{"compound": "rutile tin dioxide", "system": "complex of a niobium-for-tin substitution and a tin vacancy defect, charge -2, spin 1/2, about C1 symmetry, nucleus: Sn with 6 O at 2.06 to 2.07 Å, 3.56 Å from the atom with the most spin", "method": "DD-PBE0 on HSE06 geometries", "remark": "the isotropic part lacks core polarization", "isotropic component of the tin-119 hyperfine tensor [MHz]": 22.6, "¹¹⁹Sn dipolar hyperfine coupling T (A∥ = a_iso + 2T) [MHz]": -0.86}